Calculated properties

(100) RuRb$_{2}$Cl$_{4}$Br$_{2}$ surface (I4/mmm, tetragonal), film thickness 7.1 Å / r2SCAN meta-GGA / VBM depth below vacuum: 6.09 eV
Ni$_{4}$PdSc (F$\bar{4}$3m, cubic), neutral Ni-on-Pd antisite defect, calculated in a cell of 24 atoms / HSE06 hybrid DFT / mean density of states in a window of roughly ±0.4 eV centred on E$_{F}$: 0.687 states/eV per atom
Ba2LaAu (P4mm) / PET-MAD-S 1.6 (machine-learned potential) / isotropic shear modulus μ (Hill approximation): 7.74 GPa / Young's modulus (Voigt–Reuss–Hill average): 20.41 GPa / elastic stiffness coefficient c$_{11}$: 36.97 GPa / elastic stiffness coefficient c$_{12}$: 6.19 GPa / elastic stiffness coefficient c$_{13}$: 13.45 GPa / elastic stiffness coefficient c$_{33}$: 28.78 GPa
GaInRb$_{2}$As$_{2}$O (Cm, monoclinic) / r2SCAN meta-GGA / bulk modulus K: 31 GPa
TiO (P$\bar{6}$2m, hexagonal), Ge substitutional on Ti (6-fold site), sublattice concentration 1/18 / HSE03 / mean density of states in a window of roughly ±0.4 eV centred on E$_{F}$: 0.123 states/eV per atom
D019 WIr3 (P63/mmc), (10-10) surface, 14.3 Å film / r2SCAN+D3(BJ)-ATM (remark: doubtful) / mean density of states in a window of roughly ±0.2 eV centred on E$_{F}$: 0.674 states/eV per atom
ordered Ba$_{0.5}$Sr$_{0.5}$NiZnGe$_{2}$ (C222, orthorhombic) / DFT (PBEsol) / polycrystalline longitudinal sound velocity: 4.247 km s⁻¹ / transverse elastic wave velocity in the polycrystal: 2.258 km s⁻¹ / Debye temperature from elastic constants: 282.2 K
Zr3Au2Al (Fd-3m), Li substituting for Au, 1 in 8 / r2SCAN meta-GGA (remark: doubtful: the moment doesn't fit the electron count, so bands are partly filled on this k-mesh) / total magnetic moment per cell: 0.957 μ_B / largest on-site spin moment: 0.193 μ_B
Hf3VSe6Te2 (Pm), sheet, 2 layers / r2SCAN meta-GGA / mean density of states in a window of roughly ±0.2 eV centred on E$_{F}$: 0.279 states/eV per atom / degree of spin polarisation around E$_{F}$: 60.55 % / largest on-site spin moment: 1.621 μ_B
HfSc$_{2}$Mg (P4/mmm, tetragonal), neutral Hf-on-Mg antisite defect, 48-site supercell, all Δμ = 0 relative to the elemental phases / optB88-vdW (remark: doubtful: it includes the strain energy of another functional's geometry) / formation energy E$_{f}$: 1.15 eV
(100) MgBa$_{2}$S$_{2}$I$_{2}$ surface (I4/mmm, tetragonal), film thickness 7.4 Å / DFT (PBEsol) / VBM depth below vacuum: 4.18 eV
(11$\bar{2}$0) Cu$_{3}$Ni$_{2}$Pt surface (P$\bar{6}$m2, hexagonal), film thickness 5.2 Å / DFT (PBEsol) / γ$_{surf}$: 2.14 J m-2
(11$\bar{2}$0) ordered ZrZnGa$_{0.5}$Al$_{0.5}$ surface (P$\bar{6}$m2, hexagonal), film thickness 8.5 Å / DFT (PBEsol) / work function φ: 4.46 eV
ZrPd4Al3 (R-3m) / rev-vdW-DF2 (remark: doubtful: it includes the strain energy of another functional's geometry) / E$_{f}$: -0.81 eV per atom
KEuPdO3 (C2/m), (100) surface, 6.3 Å film / r2SCAN meta-GGA / EA: 3.04 eV
(010) ScYLa$_{2}$O$_{6}$ surface (P2$_{1}$/c, monoclinic), film thickness 5.9 Å / HSE06 hybrid DFT / calculated bandgap: 4.36 eV
Hf3SSeTe4 (P3m1), neutral Te vacancy (site 3 of 4), relative to the pure elements, supercell of 36 atoms / rev-vdW-DF2 (remark: doubtful: it includes the strain energy of another functional's geometry) / formation energy E$_{f}$: 3.46 eV
Al$_{6}$PtY$_{2}$Ge$_{4}$ (R$\bar{3}$m, rhombohedral), As substitutional on Ge (7-fold site), sublattice concentration 1/16 / r2SCAN+rVV10 / mean density of states in a window of roughly ±0.4 eV centred on E$_{F}$: 0.239 states/eV per atom
In$_{7}$Ir$_{3}$ (Im$\bar{3}$m, cubic), neutral native In interstitial, calculated in a cell of 40 atoms / HSE06 hybrid DFT (remark: doubtful) / total magnetic moment per cell: 1 μ_B
GaAl$_{5}$Ag$_{3}$Pd$_{3}$La$_{3}$ (P1, triclinic), intermediate defect pair / HSE06 hybrid DFT (remark: doubtful: it includes the strain energy of another functional's geometry) / pair interaction energy E$_{int}$ (negative values indicate attraction): -0.052 eV
cinnabar-type HgTe / HSE06 hybrid DFT / a: 4.741 Å / lattice parameter c: 10.37 Å
TaNbAsP (Pc), neutral Nb-on-Ta antisite (site 2 of 2), 32-atom cell, from the pure elements / PET-OMAD-S+D3(BJ) (machine-learned potential) / formation energy E$_{f}$: -0.19 eV
SnCd$_{2}$Se$_{4}$ (I$\bar{4}$2m, tetragonal), Sb substitutional on Se, sublattice concentration 1/20 / DFT (PBEsol) / total magnetic moment per cell: 1 μ_B / largest on-site spin moment: 0.295 μ_B
Zr$_{2}$N$_{2}$Te (P6$_{3}$/mmc, hexagonal), As substitutional on Te, sublattice concentration 1/6 / HSE06 hybrid DFT (remark: doubtful: it includes the strain energy of another functional's geometry) / ΔE$_{sub}$: 0.71 eV